* PdAu [R-3m], neutral C interstitial, under +0.75% of biaxial strain in the (0001) plane ({111} on the underlying cubic axes), 32-atom cell, Pd-rich: DFT-PBEsol (remark: doubtful) formation enthalpy 2.0 eV
* MnP-type NiSi [Pnma], Al atom occupying a Si lattice site (Al<sub>Si</sub>), 1 in 16: DFT (LDA) DOS within ~0.4 eV of E<sub>F</sub> 0.285 states/eV per atom
* WMoSi<sub>2</sub> [P-3m1], (10-10) surface, 5.4 Å film: r2SCAN+rVV10 DOS within ~0.2 eV of E<sub>F</sub> 0.769 states/eV per atom
* InGaAlSb<sub>3</sub> [P1], neutral Ga-on-In antisite (Ga<sub>In</sub>) (site 2 of 2), 24-atom cell, from the pure elements: SevenNet-0 (machine-learned potential) formation enthalpy -0.1 eV
* beta-Y<sub>2</sub>Si<sub>2</sub>O<sub>7</sub>, (110) surface, 5.4 Å film: HSE06@PBE electron affinity χ 2.0 eV
* Bi<sub>2</sub>Sb<sub>2</sub>S<sub>3</sub>Te<sub>2</sub>Se [Cm], two-dimensional crystal, 1 layer: PBE+D3(BJ) (remark: doubtful) direction-averaged hole mass m<sub>h</sub> (harmonic mean) 0.266 mₑ
* GaAl<sub>4</sub>As<sub>5</sub> [Cm], (010) surface, 8.0 Å film: HSE06@PBE theoretical minimum direct band gap 2.146 eV
* Gd<sub>2</sub>O<sub>2</sub>Se [P-3m1], (10-11) surface, 9.0 Å film: DFT-PBEsol WF 1.9 eV
* LaY<sub>2</sub>N<sub>3</sub> [P-3m1], C atom occupying a N lattice site (C<sub>N</sub>) (next to 3 La and 3 Y), 1 in 12: DFT-PBE total magnetic moment per cell 0.964 μ_B, maximum spin magnetic moment on a single atom 0.262 μ_B
* MnP-type PtSi, (001) surface, 11.8 Å film: rev-vdW-DF2 DOS within ~0.2 eV of E<sub>F</sub> 0.297 states/eV per atom
* MoB-type WB, (110) surface, 5.5 Å film: DFT (LDA) mean nearest-neighbour distance 2.047 Å, distance between the top and bottom atomic planes of the slab 4.427 Å, minimum distance between any two atoms 1.805 Å
* GeSi<sub>2</sub>N<sub>4</sub> [Pm], C atom occupying a N lattice site (C<sub>N</sub>) (site 4 of 8), 12.5% C: SCAN total magnetic moment per cell 1 μ_B, maximum spin magnetic moment on a single atom 0.246 μ_B
* Ti<sub>3</sub>Pb [P6<sub>3</sub>/mmc]: DFT-PBE DOS within ~0.2 eV of E<sub>F</sub> 1.116 states/eV per atom
* In<sub>3</sub>GaScAlN<sub>6</sub> [Cm]: DFT-PBEsol cell volume per atom 14 Å^3/atom
* Si<sub>3</sub>N<sub>4</sub>, (0001)-oriented slab, about 7 Å thick: DFT (LDA) theoretical E<sub>g</sub> 1.8 eV
* HInO2 [Pmn21], (100) surface, 4.9 Å film: AM05 (remark: doubtful: it includes the strain energy of another functional's geometry) γ<sub>surf</sub> 1.4 J/m²